With r2SCAN+rVV10, we obtain for the (31$\bar{4}$0)-plane 180° domain wall of wz-SiC (an IDB* with a kink every 3½ cells, whose step moves those kinks, at -2% biaxial strain across the polar axis) (remark: this method missed its lab check) an expansion perpendicular to the domain wall of 3 pm.
Calculations on the 180° domain wall on (21-30) in wurtzite MgTe (an IDB* with a kink every 2½ cells, whose step moves those kinks) with r2SCAN+rVV10 (remark: this method missed its lab check) yield an expansion perpendicular to the domain wall of 9 pm.
Calculations on the 180° domain wall on (10-10) in wurtzite CuBr (the zigzag inversion boundary IDB*, at -3% biaxial strain across the polar axis) with r2SCAN+rVV10 (remark: this method missed its lab check) yield an expansion perpendicular to the domain wall of -15 pm.
Calculations on the 180° domain wall on (10-10) in wurtzite CuI (the zigzag inversion boundary IDB*, at +3% biaxial strain across the polar axis) with r2SCAN+rVV10 (remark: this method missed its lab check) yield an expansion perpendicular to the domain wall of -9 pm.
With r2SCAN+rVV10, we obtain for the 180° domain wall on (31-40) in wurtzite ZnSe (an IDB* with a kink every 3½ cells, whose step moves those kinks, at +3% biaxial strain across the polar axis) (remark: this method missed its lab check) an expansion perpendicular to the domain wall of 10 pm.
Calculations on the 180° domain wall on (10-10) in wurtzite BeO (the zigzag inversion boundary IDB*, at -2% biaxial strain across the polar axis) with r2SCAN+rVV10 (remark: this method missed its lab check) yield an expansion perpendicular to the domain wall of 2 pm.
With r2SCAN+rVV10, we obtain for the (11$\bar{2}$0)-plane 180° domain wall of wz-AgI (the armchair inversion boundary, at +3% biaxial strain across the polar axis) (remark: this method missed its lab check) an expansion perpendicular to the domain wall of -10 pm.
Calculations on the 180° domain wall on (10-10) in wurtzite AlN (the zigzag inversion boundary IDB*, at +1% biaxial strain across the polar axis) with r2SCAN+rVV10 (remark: this method missed its lab check) yield an expansion perpendicular to the domain wall of 3 pm.